PBEsol predicts that Pt₅PdCo₄Ni₂ in Imm2 has a net magnetic moment of 0.9 μB/atom.
HSE06 predicts that the RbAmO₂F₂ (112̄0) surface in R3̄m (4.2 Å thick film) has a net magnetic moment of 0.7 μB/atom.
SCAN predicts that H₄MnSOCl₂ in C2 has a net magnetic moment of 0.6 μB/atom.
HSE06 gives the (010) surface of NaMn3O6 in C2/m (4.2 Å film) a net magnetic moment of 1.0 μB/atom.
HSE06 gives LaCrCl6 in Fm-3m a net magnetic moment of 0.4 μB/atom.
LDA predicts that Ti₂RuFe₂IrZnGa in I2₁2₁2₁ has a net magnetic moment of 0.2 μB/atom.
r2SCAN gives NdAuSb₂ in P4/nmm a net magnetic moment of 0.8 μB/atom.
r2SCAN gives the (001) surface of CrIrCo2 in Cmcm (6.0 Å film) (remark: doubtful) a net magnetic moment of 1.0 μB/atom.
PBEsol predicts that Ni₂Co₅CuAl₈ in Amm2 has a net magnetic moment of 0.1 μB/atom.
PBEsol gives the MnFe₂Ge (110) surface in F4̄3m (7.9 Å thick film) a net magnetic moment of 1.6 μB/atom.
r2SCAN predicts that the PbMn₂Cl₆ (112̄0) surface in P3̄1m (6.4 Å thick film) has a net magnetic moment of 1.1 μB/atom.
SCAN+rVV10 gives the Nb₂MoCo (110) surface in P4/mmm (8.9 Å thick film) a net magnetic moment of 0.3 μB/atom.
SCAN+rVV10 predicts that Ba₃NiS₄ in R3̄c has a net magnetic moment of 0.2 μB/atom.
PBEsol gives the (11-20) surface of BaVF6 in R-3 (3.7 Å film) a net magnetic moment of 0.1 μB/atom.
r2SCAN gives the (100) surface of FePtNi2 in I-4m2 (5.4 Å film) a net magnetic moment of 1.3 μB/atom.
HSE06 predicts that FeTaO₄ in C2/m has a net magnetic moment of 0.8 μB/atom.